{"formula": "La2Hf2O7 glass", "case": "reaction La-O + HF → La-F + H-O of one molecule with one La-O bond, at one 2.28 Å La–O bond chosen for a low-energy product, with the attacked La bonded to 7 O and the leaving O bonded to 3 La at 91° and 147° to the bond, in the product", "xc": "r²SCAN+rVV10", "remark": "a learned potential made the glass; other bonds change too; the molecule falls apart with no barrier", "atoms-in-molecules (AIM) charge on the La undergoing attack [e]": 2.17, "QTAIM charge of the leaving O atom [e]": -1.33, "net Bader charge on the reacting molecule's F [e]": -0.82, "transferred-H Bader charge [e]": 0.57}
{"formula": "La2Si2O7 glass", "case": "reaction La-O + HCl → La-Cl + H-O of one molecule with one La-O bond, at one 2.16 Å bond picked for a low product, with the attacked La bonded to 6 O, and the leaving O to 3 La at angles of 127° and 138° to the bond, before the molecule comes", "xc": "r²SCAN+rVV10", "remark": "a learned potential made the glass", "atoms-in-molecules (AIM) charge on the La undergoing attack [e]": 2.17, "QTAIM charge of the leaving O atom [e]": -1.31}